{"formula": "cadmium(II) iodide", "sg": "P-3m1, No. 164", "case": "two-dimensional crystal, 2 layers", "xc": "rVV10", "cleavage energy Ecl [J m-2]": 0.28}
{"formula": "Zr3HfSe8", "sg": "R-3m, No. 166", "case": "two-dimensional crystal, 2 layers", "xc": "SevenNet-l3i5+D3(BJ) (machine-learned potential)", "cleavage energy Ecl [J m-2]": 0.42}
{"formula": "LaOAt", "sg": "P4/nmm", "case": "sheet, 1 layer", "xc": "PET-MAD-S 1.6+D3(BJ) (machine-learned potential)", "cleavage energy Ecl [J m-2]": 0.34}
{"formula": "Bi2SSeI2", "sg": "Pm, No. 6", "case": "two-dimensional crystal, 3 layers", "xc": "HSE06+D3", "cleavage energy Ecl [J m-2]": 0.15}
{"formula": "beta-H2CoO2", "case": "two-dimensional crystal, 3 layers", "xc": "rev-vdW-DF2", "cleavage energy Ecl [J m-2]": 0.55}
{"formula": "Ga5InTe4S2", "sg": "Cm, No. 8", "case": "two-dimensional crystal, 1 layer", "xc": "rVV10", "cleavage energy Ecl [J m-2]": 0.32}
{"formula": "Ta4Co2PdSe12", "sg": "C2/m, No. 12", "case": "two-dimensional crystal, 1 layer", "xc": "rVV10", "cleavage energy Ecl [J m-2]": 0.45}
{"formula": "silicon monophosphide", "sg": "R3m, No. 160", "case": "two-dimensional crystal, 2 layers", "xc": "CHGNet 0.3.0+D3(BJ) (machine-learned potential)", "cleavage energy Ecl [J m-2]": 0.31}